| Compound | Symmetry | Theory | Elastic stiffness constant C44 [GPa] | Elastic stiffness constant C55 [GPa] | Elastic stiffness constant C66 [GPa] | Elastic stiffness constant C15 [GPa] | Elastic stiffness constant C25 [GPa] | Elastic stiffness constant C35 [GPa] |
|---|---|---|---|---|---|---|---|---|
| SrY2Si2S8 | Cc | r2SCAN | 8.6 | 12.8 | 14.9 | 2.7 | 2.0 | -1.7 |